DFT results

the gas-phase reaction W(C6H6)(CO)3 → W(CO)3 + C6H6 was studied in a collision-limit estimate on r2SCAN-D4//PBE0-D3(BJ) (remark: not checked against measurements), where its log10 of an upper bound on the high-pressure rate constant in s⁻¹ (200 °C) equals -15.4, its log10 of an upper bound on the high-pressure rate constant in s⁻¹ (300 °C) equals -9.4 and its log10 of an upper bound on the high-pressure rate constant in s⁻¹ (400 °C) equals -5.3.
the gas-phase reaction InCl2I → InClI + Cl was studied in a collision-limit estimate on CCSD(T)//PBE0-D3(BJ) (remark: not checked against measurements), where its log10 of an upper bound on the high-pressure rate constant in s⁻¹ (200 °C) equals -21.4, its log10 of an upper bound on the high-pressure rate constant in s⁻¹ (300 °C) equals -14.7 and its log10 of an upper bound on the high-pressure rate constant in s⁻¹ (400 °C) equals -9.9.